DFT results

the gas-phase reaction SnCl3(OEt) → SnHCl3 + MeCHO by r2SCAN-D4//PBE0-D3(BJ) (remark: not checked against measurements) -> ΔH‡_298K for a single step 186.9 kJ/mol
bare Pt(111) surface, reaction MoO2Cl2 → MoO2Cl* + Cl* at a full inhibitor layer of acetylacetone (enol) (bound by Hacac → C5H7O2* + ½ H2; 2.4 per nm²), 1.67 nm² supercell, gas pressure 10 Pa by transition-state theory on rev-vdW-DF2//r2SCAN+rVV10 (remark: not checked against measurements; a higher saddle may lie on the way; an unconfirmed saddle; the inhibitors move aside, over an unknown barrier; the product can fall back, so it assumes a further step that takes 1 s; with estimated vibrations) -> log10 of net reaction events per site per second at 250 °C, disregarding competing reactions -8.1, log10 of net reaction events per site per second at 400 °C, disregarding competing reactions -9.2, log10 of net reaction events per site per second at 550 °C, disregarding competing reactions -9.9
PtF6(ads) on PtSi(011) (b < a < c setting) with outermost Si layer by rev-vdW-DF2 (remark: some starts fell apart, so it may be short-lived) -> d_min(F–Si), adsorbate F to surface Si 1.68 Å, maximum Pt–F bond distance in the adsorbate 2.23 Å
loss of one H atom from adsorbed CH3CH2CH2CH3 to the Al/Ni-terminated NiAl(110) surface, leaving CH3CH2CH2CH2* and H* by r2SCAN+rVV10//rev-vdW-DF2 (remark: the same calculation in rev-vdW-DF2 missed its lab check) -> transition-state energy relative to the adsorbed reactant 1.29 eV, transition-state energy relative to the gas-phase reactant 0.92 eV
SiH4 at the β-Si3N4(0001) surface, 6.0 Si–H bonds and 6.0 NH per nm², molecular adsorption, coverage 0.67 nm⁻² by ωB97M-V//r2SCAN+rVV10 (remark: not checked against measurements) -> binding energy to the surface (negative if bound) -0.27 eV
adsorption system of HCl on hydroxylated Al2O3(0001) (α phase), 15.3 bridging OH nm^-2, molecular adsorption, coverage 0.73 nm⁻² by r2SCAN+rVV10 (remark: not checked against measurements; at best metastable, as a reacted form is lower in r2SCAN+rVV10) -> binding energy to the surface (negative if bound) -0.50 eV
wurtzite Al0.67Sc0.33N with Mg on 18.8% of the cation sites and compensating vacancies on 6.25% of the N sites, stress-free, one quasi-random Al23Sc16Mg9N45 cell, single domain by r2SCAN+rVV10 (remark: not checked against measurements) -> stiffness matrix element C11 238 GPa, stiffness matrix element C12 127 GPa, stiffness matrix element C13 104 GPa, stiffness matrix element C33 113 GPa, stiffness matrix element C44 87 GPa
clean β-Ga2O3(010) surface, ligand transfer O* + BBr3 → O-BBr2* + Br*, which hands Br to a top Ga atom (originally bonded to 3 O), cell area 1.37 nm² by ωB97M-V//r2SCAN+rVV10 (remark: not checked against measurements; the surface is metastable, as it has a lower form) -> energy of adsorption before the reaction step (negative if bound) -2.79 eV, energy of the product relative to the separated reactants -4.72 eV, ΔE_rxn (separated reactants → product, most favourable site found) -4.74 eV
amorphous indium gallium zinc oxide with an atomic ratio of In:Ga:Zn = 10:1:1, O atom (bonded to 3 In at 2.07 to 2.16 Å), defect-free, melt-quenched sample 2 by DFT-r2SCAN (remark: such values missed their lab check; a learned potential made the glass) -> ¹⁷O quadrupolar coupling constant C_Q 5.32 MHz, quadrupolar asymmetry parameter ηQ 0.55
Si30C10O55H30 model of organosilicate glass (SiCOH) with a methyl-to-silicon ratio of 1:3, reaction Si-CH3 + HF → Si-F + CH4 of one molecule with one Si-CH3 bond, for one 1.83 Å Si–C bond selected for low product energy, attacked Si coordinated by 3 O and 1 C, leaving C by 3 H and 1 Si, at 110°, 111° and 112° to the breaking bond by PBE0-D3(BJ) on r2SCAN+rVV10 geometries (remark: the same calculation in r2SCAN+rVV10 missed its lab check on reaction energies; the glass is a bond-switching model) -> ΔEr (free gas + empty glass → reacted glass + free gaseous byproduct, < 0 if favorable) -1.46 eV
a-InGaZnO4 (cooling rate 3 K/ps), O atom (neighbours Zn at 2.03 Å (which has 4 O), In at 2.14 Å (5 O), In at 2.16 Å (5 O), In at 2.20 Å (6 O)), defect-free, melt-quenched sample 2 by DFT-r2SCAN (remark: not checked against measurements; a learned potential made the glass) -> O 1s XPS binding energy shift (initial-state approximation) referenced to the mean of all O sites in the defect-free film 0.70 eV
amorphous indium gallium zinc oxide with an atomic ratio of In:Ga:Zn = 5:1:6, Zn atom (bonded to 4 O at 1.99 to 2.05 Å), defect-free, melt-quenched sample 4 by r2SCAN with semicore states (remark: such values missed their lab check; a learned potential made the glass) -> ⁶⁷Zn quadrupolar coupling constant C_Q 16.3 MHz
glassy Na2Si2O5, reaction Si-O + H2O → Si-OH + H-O of one molecule with one Si-O bond, one representative site: d(Si–O) = 1.63 Å, attacked Si neighbors 4 O, leaving O neighbors 2 Si + 1 Na, ∠Si–O–X = 117°, 122° from this bond by r2SCAN+rVV10 (remark: barely checked against measurements; a learned potential made the glass; other bonds change too; probably about 0.2 eV too low, to judge by coupled cluster on molecules; the search is unsure in glasses with a metal; the highest of 2 saddles; a higher saddle may lie on the way) -> saddle-point energy (isolated molecule + pristine glass taken as zero) 1.18 eV
gallium arsenide (GaAs), As vacancy defect (Vac_{As}), charge 0, spin 1/2, about Cs symmetry, nucleus: As with 4 Ga at 2.44 to 2.51 Å, 5.99 Å from the atom with the most spin, mean of 2 alike by DD-PBE0 on HSE06 geometries (remark: this charge is never the stable one; the isotropic part lacks core polarization) -> ⁷⁵As isotropic hfcc 115 MHz, ⁷⁵As anisotropic hyperfine constant b (A∥ = a + 2b) 6.71 MHz
S at the Σ = 9 (114)[1-10] symmetric tilt grain boundary in fcc Cu, replacing Cu, 3.69 solute atoms per nm² by r2SCAN + Landauer transport (remark: this method missed its lab check on pure metals' clean boundaries; a lower structure may exist; may not be converged) -> added area-specific resistance vs. the undoped boundary 0.342 fΩ m², areal resistance 0.460 fΩ m², mean electron reflectivity 34.2 %, area-normalised Landauer conductance, G/A 0.7444 ×10¹⁵ S/m²
gaseous MoOCl(OtBu), name: (tert-butoxo)chlorooxomolybdenum by ωB97X-D3(BJ) -> shortest Mo–O bond length (central atom to ligand) 1.656 Å, maximum Mo–O distance (central atom to ligand) 1.863 Å, interatomic distance d(Mo-Cl) 2.292 Å, smallest angle subtended at molybdenum by its chlorine and oxygen neighbours 115 degrees, maximum Cl–Mo–O valence angle 117 degrees, angle between two Mo–O bonds 127 degrees